First-principles data

Formula	System	Functional	Magnetic moment of the Mn solute [μB]
fcc Rh Σ5 (210)[001] symmetric tilt grain boundary with Mn segregant	replacing Rh, 1.24 solute atoms per nm²	LDA	3.49
fcc Cu Σ5 (210)[001] symmetric tilt grain boundary with Mn segregant	replacing Cu, 3.5 solute atoms per nm²	PBEsol	3.79